DFT results

Crystal	Space group	Case	Theory	Result
LaCuxAl1−xO3 (x = 0.75)	R-3c	disordered solid solution	r2SCAN	mean abs. μ_spin in Cu spheres 0.78 Bohr magnetons
(YxGd1−x)2O3 (x = 0.375)	Ia-3	disordered solid solution	r2SCAN	mean abs. μ_spin in Gd spheres 6.85 Bohr magnetons
Ni3Ge0.75Ga0.25	Pm-3m	random alloy	r2SCAN	mean abs. μ_spin in Ni spheres 0.17 Bohr magnetons
Ta2V0.5Ni0.5O6	P42/mnm	disordered solid solution	r2SCAN+U	mean abs. μ_spin in Ni spheres 1.72 Bohr magnetons; mean abs. μ_spin in V spheres 2.13 Bohr magnetons
Ta2V0.25Ni0.75O6	P42/mnm	disordered solid solution	r2SCAN+U	mean abs. μ_spin in Ni spheres 1.71 Bohr magnetons; mean abs. μ_spin in V spheres 2.13 Bohr magnetons
(ScxGd1−x)2O3 (x = 0.25)	Ia-3	disordered solid solution	r2SCAN	mean abs. μ_spin in Gd spheres 6.84 Bohr magnetons
YVxFe1−xO3 (x = 0.75)	Pnma	disordered solid solution	r2SCAN+U	mean abs. μ_spin in V spheres 1.46 Bohr magnetons; mean abs. μ_spin in Fe spheres 3.93 Bohr magnetons
NiPt0.5Fe0.5	P4/mmm	random alloy	r2SCAN	mean abs. μ_spin in Ni spheres 0.86 Bohr magnetons; mean abs. μ_spin in Fe spheres 3.19 Bohr magnetons; mean abs. μ_spin in Pt spheres 0.33 Bohr magnetons
V2.25Fe0.75Se4	C2/m	random alloy	r2SCAN	mean abs. μ_spin in Fe spheres 3.43 Bohr magnetons; mean abs. μ_spin in V spheres 1.88 Bohr magnetons; mean abs. μ_spin in Se spheres 0.05 Bohr magnetons
CrxZn1−xPt3 (x = 0.25)	Pm-3m	disordered solid solution	r2SCAN	mean abs. μ_spin in Cr spheres 3.00 Bohr magnetons
(MgxMn1−x)2Si (x = 0.881)	Fm-3m	disordered solid solution	r2SCAN	mean abs. μ_spin in Mn spheres 4.10 Bohr magnetons
ScxTi1−xTe (x = 0.75)	P63/mmc	disordered solid solution	r2SCAN+rVV10	mean abs. μ_spin in Ti spheres 1.51 Bohr magnetons